| Formula | System | Theory | Remark | Result |
|---|---|---|---|---|
| bcc W(100) roughened by a half-monolayer strip of its own atoms between two straight steps | steps about 12.7 Å apart, 80 Å² surface cell | LAK + Boltzmann transport | the same calculation in r2SCAN missed its lab check; the bare face reconstructs in this cell | fraction of drift momentum lost in surface scattering, 1 - p (0 if specular) 0.757; ⟨Δρ·d⟩ per surface, average over current directions, thick film 17.35 μΩ cm nm; thick-film resistivity increase times thickness per surface for current along [001], parallel to the steps 16.92 μΩ cm nm; surface-scattering resistivity × thickness per surface of a thick film, for transport across the steps along [010] 17.79 μΩ cm nm |
| face-centred cubic rhodium with a clean, flat (110) surface | 123 Å² surface cell | LAK + Boltzmann transport | the same calculation in r2SCAN missed its lab check | fraction of drift momentum lost in surface scattering, 1 - p (0 if specular) 0.523; ⟨Δρ·d⟩ per surface, average over current directions, thick film 3.11 μΩ cm nm; Δρ·d per surface, thick-film limit, I ∥ [1-10] 2.46 μΩ cm nm; Δρ·d per surface, thick-film limit, I ∥ [001] 3.75 μΩ cm nm; pre-relaxation diffuseness 1 - p of electron scattering (0 if perfectly specular) 0.623; surface-scattering contribution to the resistivity–thickness product per surface, thick-film limit, for fully diffuse scattering (p = 0) 5.95 μΩ cm nm |
| bare CsCl-type RuSi(110) with an atomically flat surface | primitive surface cell | PBEsol + Boltzmann transport | the same calculation in r2SCAN missed its lab check on pure metals | fraction of drift momentum lost in surface scattering, 1 - p (0 if specular) 0.251; ⟨Δρ·d⟩ per surface, average over current directions, thick film 7.79 μΩ cm nm; Δρ·d per surface, thick-film limit, I ∥ [001] 2.99 μΩ cm nm; Δρ·d per surface, thick-film limit, I ∥ [1-10] 12.53 μΩ cm nm; pre-relaxation diffuseness 1 - p of electron scattering (0 if perfectly specular) 0.337; surface-scattering contribution to the resistivity–thickness product per surface, thick-film limit, for fully diffuse scattering (p = 0) 31.03 μΩ cm nm |
| fcc Al(111) with 16.3 O atoms per nm², deposited at random and annealed | mean of 2 samples, 111 Å² surface cell | PBEsol + Boltzmann transport | the same calculation in r2SCAN missed its lab check | fraction of drift momentum lost in surface scattering, 1 - p (0 if specular) 0.831; (ρ_film − ρ0)·t/2 for a thick film with two identical surfaces 7.42 μΩ cm nm |
| fcc Cu(100) under a thin melt-quenched SiO2 layer deposited with about 4 extra O atoms per nm² | layer of 42 atoms per nm², mean of 2 samples, 102 Å² surface cell | LAK + Boltzmann transport | the same calculation in r2SCAN missed its lab check; a learned potential made the layer | fraction of drift momentum lost in surface scattering, 1 - p (0 if specular) 0.483; (ρ_film − ρ0)·t/2 for a thick film with two identical surfaces 5.51 μΩ cm nm |
| Al-terminated CsCl-type RuAl(100) roughened by a half-monolayer strip of its own atoms between two straight steps | steps about 14.9 Å apart, 89 Å² surface cell | LAK + Boltzmann transport | the same calculation in r2SCAN missed its lab check on pure metals | fraction of drift momentum lost in surface scattering, 1 - p (0 if specular) 0.255; ⟨Δρ·d⟩ per surface, average over current directions, thick film 2.10 μΩ cm nm; thick-film resistivity increase times thickness per surface for current along [010], parallel to the steps 0.55 μΩ cm nm; surface-scattering resistivity × thickness per surface of a thick film, for transport across the steps along [001] 3.61 μΩ cm nm |
| bcc Mo(211) with one adsorbed Si atom per cell | 146 Å² surface cell | PBEsol + Boltzmann transport | the same calculation in r2SCAN missed its lab check | fraction of drift momentum lost in surface scattering, 1 - p (0 if specular) 0.611; ⟨Δρ·d⟩ per surface, average over current directions, thick film 6.81 μΩ cm nm; Δρ·d per surface, thick-film limit, I ∥ [1-1-1] 6.02 μΩ cm nm; Δρ·d per surface, thick-film limit, I ∥ [01-1] 7.59 μΩ cm nm; per-defect diffuse scattering cross section 26.8 Å²; added resistivity × thickness versus the clean surface, scaled to one defect per nm² 2.99 μΩ cm nm |
| RuSi(110) (CsCl structure type) covered by a thin melt-quenched TiN overlayer | layer of 44 atoms per nm², mean of 2 samples, 96 Å² surface cell | r2SCAN + Boltzmann transport | this method missed its lab check on pure metals; a learned potential made the layer; so thin a layer can crystallize, which makes the result depend on the cell; a wider cell would probably scatter more | fraction of drift momentum lost in surface scattering, 1 - p (0 if specular) 0.522; ⟨Δρ·d⟩ per surface, average over current directions, thick film 17.13 μΩ cm nm; Δρ·d per surface, thick-film limit, I ∥ [001] 13.68 μΩ cm nm; Δρ·d per surface, thick-film limit, I ∥ [1-10] 20.71 μΩ cm nm |
| I4/mmm Pt2Si(112) under a thin melt-quenched TiN layer | layer of 44 atoms per nm², mean of 2 samples, 137 Å² surface cell | PBEsol + Boltzmann transport | the same calculation in r2SCAN missed its lab check on pure metals; a learned potential made the layer; so thin a layer can crystallize, which makes the result depend on the cell | fraction of drift momentum lost in surface scattering, 1 - p (0 if specular) 0.955; ⟨Δρ·d⟩ per surface, average over current directions, thick film 28.85 μΩ cm nm; Δρ·d per surface, thick-film limit, I ∥ [11-1] 25.80 μΩ cm nm; Δρ·d per surface, thick-film limit, I ∥ [1-10] 31.83 μΩ cm nm |
| face-centred cubic iridium with a clean, flat (511) surface | primitive surface cell | PBEsol + spin-orbit coupling + Boltzmann transport | the same calculation in r2SCAN missed its lab check | fraction of drift momentum lost in surface scattering, 1 - p (0 if specular) 0.713; ⟨Δρ·d⟩ per surface, average over current directions, thick film 5.53 μΩ cm nm; Δρ·d per surface, thick-film limit, I ∥ [01-1] 4.10 μΩ cm nm; Δρ·d per surface, thick-film limit, I ∥ [2-5-5] 6.96 μΩ cm nm; pre-relaxation diffuseness 1 - p of electron scattering (0 if perfectly specular) 0.681; surface-scattering contribution to the resistivity–thickness product per surface, thick-film limit, for fully diffuse scattering (p = 0) 7.75 μΩ cm nm |
| Al-terminated θ-CuAl2(101) with a flat, clean surface | cut with its top layer 1.19 Å above the next (Al) layer, primitive surface cell | PBEsol + Boltzmann transport | the same calculation in r2SCAN missed its lab check on pure metals | fraction of drift momentum lost in surface scattering, 1 - p (0 if specular) 0.965; ⟨Δρ·d⟩ per surface, average over current directions, thick film 14.02 μΩ cm nm; Δρ·d per surface, thick-film limit, I ∥ [010] 15.21 μΩ cm nm; Δρ·d per surface, thick-film limit, I ∥ [10-1] 12.85 μΩ cm nm; pre-relaxation diffuseness 1 - p of electron scattering (0 if perfectly specular) 1.006; surface-scattering contribution to the resistivity–thickness product per surface, thick-film limit, for fully diffuse scattering (p = 0) 14.53 μΩ cm nm |
| C54 TiSi2(001) under a thin melt-quenched Ru layer | layer of 30 atoms per nm², mean of 2 samples, 157 Å² surface cell, with a the shortest axis and c the longest | LAK + Boltzmann transport | the same calculation in r2SCAN missed its lab check on pure metals; a learned potential made the layer; the bare face reconstructs in this cell; so thin a layer can crystallize, which makes the result depend on the cell | fraction of drift momentum lost in surface scattering, 1 - p (0 if specular) 0.620; ⟨Δρ·d⟩ per surface, average over current directions, thick film 10.15 μΩ cm nm; Δρ·d per surface, thick-film limit, I ∥ [100] 10.85 μΩ cm nm; Δρ·d per surface, thick-film limit, I ∥ [010] 9.45 μΩ cm nm |
| Si-terminated fluorite NiSi2(111) with one adsorbed Si atom per cell | cut with its top layer 0.78 Å above the next (Ni) layer, 151 Å² surface cell | PBEsol + Boltzmann transport | the same calculation in r2SCAN missed its lab check on pure metals | fraction of drift momentum lost in surface scattering, 1 - p (0 if specular) 0.664; (ρ_film − ρ0)·t/2 for a thick film with two identical surfaces 18.82 μΩ cm nm; per-defect diffuse scattering cross section 25.1 Å²; added resistivity × thickness versus the clean surface, scaled to one defect per nm² 7.11 μΩ cm nm |
| NiSi(010) surface (MnP prototype) with one fluorine adatom per simulation cell | 114 Å² surface cell | PBEsol + Boltzmann transport | the same calculation in r2SCAN missed its lab check on pure metals | fraction of drift momentum lost in surface scattering, 1 - p (0 if specular) 0.560; ⟨Δρ·d⟩ per surface, average over current directions, thick film 12.16 μΩ cm nm; Δρ·d per surface, thick-film limit, I ∥ [100] 9.04 μΩ cm nm; Δρ·d per surface, thick-film limit, I ∥ [001] 15.28 μΩ cm nm; per-defect diffuse scattering cross section 18.9 Å²; added resistivity × thickness versus the clean surface, scaled to one defect per nm² 4.11 μΩ cm nm |
| hcp Ru(10-11) with 16.2 O atoms per nm², deposited at random and annealed | mean of 2 samples, cut with its top layer 0.34 Å above the next, 105 Å² surface cell | PBEsol + Boltzmann transport | the same calculation in r2SCAN missed its lab check | fraction of drift momentum lost in surface scattering, 1 - p (0 if specular) 0.869; ⟨Δρ·d⟩ per surface, average over current directions, thick film 7.87 μΩ cm nm; Δρ·d per surface, thick-film limit, I ∥ [1-210] 7.24 μΩ cm nm; Δρ·d per surface, thick-film limit, I ∥ [10-1-2] 8.50 μΩ cm nm |
| CsCl-type OsAl(110) with one adsorbed F atom per cell | 102 Å² surface cell | LAK + Boltzmann transport | the same calculation in r2SCAN missed its lab check on pure metals; the bare face reconstructs in this cell | fraction of drift momentum lost in surface scattering, 1 - p (0 if specular) 0.750; ⟨Δρ·d⟩ per surface, average over current directions, thick film 8.30 μΩ cm nm; Δρ·d per surface, thick-film limit, I ∥ [001] 4.69 μΩ cm nm; Δρ·d per surface, thick-film limit, I ∥ [1-10] 11.93 μΩ cm nm; per-defect diffuse scattering cross section 19.7 Å²; added resistivity × thickness versus the clean surface, scaled to one defect per nm² 2.19 μΩ cm nm |
| I4/mmm Pt2Si(112) roughened by a half-monolayer strip of its own atoms between two straight steps | steps about 11.2 Å apart, 91 Å² surface cell | LAK + Boltzmann transport | the same calculation in r2SCAN missed its lab check on pure metals | fraction of drift momentum lost in surface scattering, 1 - p (0 if specular) 0.934; ⟨Δρ·d⟩ per surface, average over current directions, thick film 27.98 μΩ cm nm; thick-film resistivity increase times thickness per surface for current along [11-1], parallel to the steps 21.07 μΩ cm nm; surface-scattering resistivity × thickness per surface of a thick film, for transport across the steps along [1-10] 34.86 μΩ cm nm |
| hcp Ru(10-10) under a thin melt-quenched SiC layer | layer of 43 atoms per nm², mean of 2 samples, cut with its top layer 0.78 Å above the next, 92 Å² surface cell | r2SCAN + Boltzmann transport | this method missed its lab check; a learned potential made the layer | fraction of drift momentum lost in surface scattering, 1 - p (0 if specular) 0.723; ⟨Δρ·d⟩ per surface, average over current directions, thick film 4.89 μΩ cm nm; Δρ·d per surface, thick-film limit, I ∥ [1-210] 6.47 μΩ cm nm; Δρ·d per surface, thick-film limit, I ∥ [0001] 3.32 μΩ cm nm |
| F/CoSi2(100), Si-terminated, CaF2-type substrate, one adsorbed F atom per cell | 113 Å² surface cell | PBEsol + Boltzmann transport | the same calculation in r2SCAN missed its lab check on pure metals; the bare face reconstructs in this cell | fraction of drift momentum lost in surface scattering, 1 - p (0 if specular) 0.662; (ρ_film − ρ0)·t/2 for a thick film with two identical surfaces 10.94 μΩ cm nm; per-defect diffuse scattering cross section 3.0 Å²; added resistivity × thickness versus the clean surface, scaled to one defect per nm² 0.49 μΩ cm nm |
| flat, uncovered (110) face of LuSi in the CrB structure, ending in a layer of Si atoms | cut with its top layer 0.60 Å above the next (Si) layer, primitive surface cell | r2SCAN + Boltzmann transport | this method missed its lab check on pure metals | fraction of drift momentum lost in surface scattering, 1 - p (0 if specular) 0.639; ⟨Δρ·d⟩ per surface, average over current directions, thick film 17.90 μΩ cm nm; Δρ·d per surface, thick-film limit, I ∥ [001] 1.47 μΩ cm nm; Δρ·d per surface, thick-film limit, I ∥ [1-10] 34.34 μΩ cm nm; pre-relaxation diffuseness 1 - p of electron scattering (0 if perfectly specular) 0.640; surface-scattering contribution to the resistivity–thickness product per surface, thick-film limit, for fully diffuse scattering (p = 0) 28.00 μΩ cm nm |
| RhAl(110) surface (CsCl prototype) with one hydrogen adatom per simulation cell | 100 Å² surface cell | LAK + Boltzmann transport | the same calculation in r2SCAN missed its lab check on pure metals; a wider cell would probably scatter more | fraction of drift momentum lost in surface scattering, 1 - p (0 if specular) 0.105; ⟨Δρ·d⟩ per surface, average over current directions, thick film 3.07 μΩ cm nm; Δρ·d per surface, thick-film limit, I ∥ [001] 1.88 μΩ cm nm; Δρ·d per surface, thick-film limit, I ∥ [1-10] 4.46 μΩ cm nm; per-defect diffuse scattering cross section 0.5 Å²; added resistivity × thickness versus the clean surface, scaled to one defect per nm² 0.15 μΩ cm nm |
| (100) face of face-centered cubic copper with 0.25 monolayer of copper adsorbed at random lattice positions | mean of 2 samples, 102 Å² surface cell | LAK + Boltzmann transport | the same calculation in r2SCAN missed its lab check | fraction of drift momentum lost in surface scattering, 1 - p (0 if specular) 0.393; (ρ_film − ρ0)·t/2 for a thick film with two identical surfaces 4.48 μΩ cm nm |
| P21/m AuAl(010) with one adsorbed C atom per cell | 160 Å² surface cell, cell with β = 92° | r2SCAN + Boltzmann transport | this method missed its lab check on pure metals; includes a change of the whole surface's reconstruction; a wider cell would probably scatter more | fraction of drift momentum lost in surface scattering, 1 - p (0 if specular) 0.478; ⟨Δρ·d⟩ per surface, average over current directions, thick film 9.78 μΩ cm nm; Δρ·d per surface, thick-film limit, I ∥ [100] 12.13 μΩ cm nm; added resistivity times thickness per surface of a thick film (current perpendicular to [100]) 7.47 μΩ cm nm; per-defect diffuse scattering cross section 39.2 Å²; added resistivity × thickness versus the clean surface, scaled to one defect per nm² 8.03 μΩ cm nm |
| D019 Al3Y(0001) with 16.0 O atoms per nm², deposited at random and annealed | mean of 2 samples, 137 Å² surface cell | r2SCAN + Boltzmann transport | this method missed its lab check on pure metals | fraction of drift momentum lost in surface scattering, 1 - p (0 if specular) 0.654; (ρ_film − ρ0)·t/2 for a thick film with two identical surfaces 39.25 μΩ cm nm |
| fluorite PtAl2(110) with one adsorbed H atom per cell | 148 Å² surface cell | r2SCAN + Boltzmann transport | this method missed its lab check on pure metals | fraction of drift momentum lost in surface scattering, 1 - p (0 if specular) 0.488; ⟨Δρ·d⟩ per surface, average over current directions, thick film 7.09 μΩ cm nm; Δρ·d per surface, thick-film limit, I ∥ [1-10] 6.17 μΩ cm nm; Δρ·d per surface, thick-film limit, I ∥ [001] 8.01 μΩ cm nm; per-defect diffuse scattering cross section 18.3 Å²; added resistivity × thickness versus the clean surface, scaled to one defect per nm² 2.66 μΩ cm nm |
| P-3m1 Pt2Al3(01-12) with one adsorbed O atom per cell | 151 Å² surface cell | PBEsol + spin-orbit coupling + Boltzmann transport | the same calculation in r2SCAN missed its lab check on pure metals | fraction of drift momentum lost in surface scattering, 1 - p (0 if specular) 0.632; ⟨Δρ·d⟩ per surface, average over current directions, thick film 18.86 μΩ cm nm; Δρ·d per surface, thick-film limit, I ∥ [2-1-10] 7.71 μΩ cm nm; Δρ·d per surface, thick-film limit, I ∥ [01-1-1] 30.26 μΩ cm nm; per-defect diffuse scattering cross section 13.3 Å²; added resistivity × thickness versus the clean surface, scaled to one defect per nm² 3.97 μΩ cm nm |
| Os2Al3-type Ru2Al3(110) with 16.1 O atoms per nm², deposited at random and annealed | mean of 2 samples, 155 Å² surface cell | PBEsol + Boltzmann transport | the same calculation in r2SCAN missed its lab check on pure metals; a lower electronic state was found but not used | fraction of drift momentum lost in surface scattering, 1 - p (0 if specular) 0.841; ⟨Δρ·d⟩ per surface, average over current directions, thick film 41.67 μΩ cm nm; Δρ·d per surface, thick-film limit, I ∥ [1-10] 27.76 μΩ cm nm; Δρ·d per surface, thick-film limit, I ∥ [001] 55.59 μΩ cm nm |
| Al/Zr-terminated D023 Al3Zr(110) with a flat, clean surface | primitive surface cell | r2SCAN + Boltzmann transport | this method missed its lab check on pure metals | fraction of drift momentum lost in surface scattering, 1 - p (0 if specular) 0.360; ⟨Δρ·d⟩ per surface, average over current directions, thick film 18.11 μΩ cm nm; Δρ·d per surface, thick-film limit, I ∥ [1-10] 14.40 μΩ cm nm; Δρ·d per surface, thick-film limit, I ∥ [001] 22.05 μΩ cm nm; pre-relaxation diffuseness 1 - p of electron scattering (0 if perfectly specular) 0.302; surface-scattering contribution to the resistivity–thickness product per surface, thick-film limit, for fully diffuse scattering (p = 0) 50.28 μΩ cm nm |
| adatom-roughened PdSi(010) (MnP prototype, host atoms on random lattice sites, θ = 0.5 ML) | mean of 2 samples, 137 Å² surface cell | r2SCAN + Boltzmann transport | this method missed its lab check on pure metals | fraction of drift momentum lost in surface scattering, 1 - p (0 if specular) 0.902; ⟨Δρ·d⟩ per surface, average over current directions, thick film 20.73 μΩ cm nm; Δρ·d per surface, thick-film limit, I ∥ [100] 16.03 μΩ cm nm; Δρ·d per surface, thick-film limit, I ∥ [001] 25.43 μΩ cm nm |
| bcc Mo(110) under a thin melt-quenched MoO3 layer | layer of 43 atoms per nm², mean of 2 samples, 112 Å² surface cell | r2SCAN + Boltzmann transport | this method missed its lab check; a learned potential made the layer; a lower electronic state was found but not used | fraction of drift momentum lost in surface scattering, 1 - p (0 if specular) 0.611; ⟨Δρ·d⟩ per surface, average over current directions, thick film 6.44 μΩ cm nm; Δρ·d per surface, thick-film limit, I ∥ [001] 8.08 μΩ cm nm; Δρ·d per surface, thick-film limit, I ∥ [1-10] 4.80 μΩ cm nm |
| bcc W(100) capped with a thin melt-quenched TiN layer | layer of 44 atoms per nm², mean of 2 samples, 161 Å² surface cell | LAK + Boltzmann transport | the same calculation in r2SCAN missed its lab check; a learned potential made the layer; the bare face reconstructs in this cell; so thin a layer can crystallize, which makes the result depend on the cell; a lower electronic state was found but not used | fraction of drift momentum lost in surface scattering, 1 - p (0 if specular) 0.774; (ρ_film − ρ0)·t/2 for a thick film with two identical surfaces 17.74 μΩ cm nm |
| C54 TiSi2(001) with one adsorbed H atom per cell | 157 Å² surface cell, with a the shortest axis and c the longest | LAK + Boltzmann transport | the same calculation in r2SCAN missed its lab check on pure metals; the bare face reconstructs in this cell | fraction of drift momentum lost in surface scattering, 1 - p (0 if specular) 0.394; ⟨Δρ·d⟩ per surface, average over current directions, thick film 6.46 μΩ cm nm; Δρ·d per surface, thick-film limit, I ∥ [100] 5.54 μΩ cm nm; Δρ·d per surface, thick-film limit, I ∥ [010] 7.40 μΩ cm nm; per-defect diffuse scattering cross section 20.3 Å²; added resistivity × thickness versus the clean surface, scaled to one defect per nm² 3.32 μΩ cm nm |